First-principles data

Pt₅Ge in C2/m by PET-MAD-S 1.6 (machine-learned potential) => VRH shear modulus G 31.72 GPa, Young's modulus (Voigt–Reuss–Hill average) 90.62 GPa, νH 0.429, isotropic aggregate VP 3.678 km s⁻¹, shear sound speed (polycrystalline) 1.300 km s⁻¹, θD from the mean sound velocity 176.6 K
In₃GaO in Pm-3m, at the lattice parameters of Y₃GaO by TM => electronic density of states near the Fermi level (within about 0.2 eV) 0.526 states/eV per atom
NbRu4Al3 in Cmmm, +0.8% biaxial strain in the (100) plane by r²SCAN => lattice parameter a 5.998 Å, lattice parameter b 12.16 Å, c lattice constant 3.084 Å, density 8.537 g/cm^3, average nearest-neighbor distance 2.622 Å, shortest center-to-vertex distance in the Nb coordination polyhedron 2.668 Å
Sb₂S₂Se in I4₁md by PBEsol => density 3.921 g/cm^3, average nearest-neighbor distance 2.513 Å, lattice parameter a 6.650 Å, c lattice constant 14.81 Å, average Sb-site bond length (4 nearest neighbors) 2.711 Å
BiGaAs₂ in R3m, at the lattice parameters of BiSbAs₂ by rev-vdW-DF2 => average nearest-neighbor distance 2.639 Å, average Ga-site bond length (3 nearest neighbors) 2.463 Å
TiRuSi in P-62m by mBEEF => formation enthalpy -0.86 eV atom⁻¹
RuIrNi₃Al₅ in P4mm by PET-OMat-S (machine-learned potential) => lowest optical phonon frequency at Γ (imaginary shown as negative) 78.62 cm⁻¹
ScTaRuIn in P4mm, at the lattice parameters of ScZrRuIn by BEEF-vdW => electronic density of states near the Fermi level (within about 0.2 eV) 1.081 states/eV per atom, ⟨vF⟩ 2.069 10⁵ m/s